DFT results

CaPtPb2O6 in Cmmm, at 2.5 GPa by DFT (r2SCAN) → longest distance from Pb to its first shell of neighbours 2.225 Å, change in volume -1.817 %